DFT results

crystal; space group; method; remark; average volume per atom [A^3/atom]
CsRb₃Li₄Si₂O₈; P1; SevenNet-0+D3(BJ) (machine-learned potential); -; 14.6
LiPF6; Fm-3m; HSE06; -; 12.2
IrB; Pnma; PBEsol; -; 11.1
Sr₄As₃PF₄; Cm; PBEsol; doubtful: it relaxed to a cell whose proportions differ from the given one's by over 8%; 19.8
Cd₂Sn₂As₃Sb; P1; SOGGA11; -; 29.0
Sc₆ZnCd₄Si; Amm2; HSE06; -; 20.7
GeGaF5; C2/c; PBEsol; -; 13.5
Ta₆Nb₅; C2/m; SevenNet-0 (machine-learned potential); -; 18.3
TiIrNi2Ge2; P4mm; r2SCAN+rVV10; -; 13.4
Ta₃TiNb₁₀Pd₂; Pmmm; PET-MAD-S 1.6 (machine-learned potential); -; 17.5
SnSi₃; P1; HSE06; -; 21.0
Ag₃VS₃Se; R3m; PBEsol; -; 25.6
Pb₂TeSe; Pmma; GFN1-xTB (tight binding); -; 28.3
NiAl6; R-3; EAM (force field); -; 15.9
SrCu₂O₃; P2/m; MACE-MPA-0 (machine-learned potential); -; 13.7
Zr₃TiVAg; I4/mmm; SevenNet-0 (machine-learned potential); -; 19.8
CoSn₄; Ccce; r²SCAN; -; 22.6
SrPb2Sn3Se9; C2; PBEsol; -; 30.7
Nb₆Zn₂MgIn₃; I4mm; r²SCAN; -; 18.1
Ti₂CuAl₃; P6₃/mmc; PBEsol; -; 14.9
TaNb; R-3m; HISS; -; 18.3
YMoN₃; P2₁/m; PBEsol; -; 15.1
Co4NiAl5; P4/mmm; MACE-MPA-0 (machine-learned potential); -; 11.7
Mo₂Ge₃; C2/m; r²SCAN; -; 16.9